Computed values

- Mn3Pt (space group #221), (111) surface plane, 8.3 Å film: mBEEF (remark: doubtful: it includes the strain energy of another functional's geometry) surface energy σ 1.83 J m⁻²
- Hf2ZrCN2 (space group #71), (010) surface plane, 11.4 Å film: GGA-PBEsol surface energy σ 1.76 J m⁻²
- Y2RhPd (space group #225), (110) surface plane, 4.8 Å film: HSE06 (remark: doubtful: it includes the strain energy of another functional's geometry) surface energy σ 1.05 J m⁻²
- Ru5Ir4 (space group #139), (100) surface plane, 12.1 Å film: PET-MAD-S 1.6 (machine-learned potential) surface energy σ 3.09 J m⁻²